DFT results

Formula, Space group, Case, Theory, Remark, Result
RuSi, Pm-3m, "under a constant hydrostatic tension of 2 GPa, in shear on (110) along [001], other stresses relaxed, stress and strain counted from the hydrostatic state", r²SCAN, past the first instability in r2SCAN, true shear stress at a shear strain of 35% 15.9 GPa
InP, F-43m, "ordered alloy with Si on 1 of 8 P sites, neutral In8P7Si cell of symmetry F-43m, in shear on (111) along [11-2], other stresses relaxed", RPBE, -, true shear stress at a shear strain of 42% 3.95 GPa